Computed values

compound, system, functional, remark, r(Ru···C) of the scissile bond in the transition structure [angstrom], "transition-state imaginary-mode wavenumber with immobile slab atoms, sign dropped [1/cm]", "q_ads(TS), net Bader charge [e]", zero-point energy correction to the forward activation energy [eV]
reaction Ru(C6H6)(chd)* → Ru(chd)* + C6H6* on Ru(0001) precovered with 5.0 O per nm², "1.59 nm² cell, chd: 1,3-cyclohexadiene", rev-vdW-DF2, DFT didn't follow the whole path; the saddle is mainly another motion than the bond's breaking, 2.20, 62, 0.10, -0.08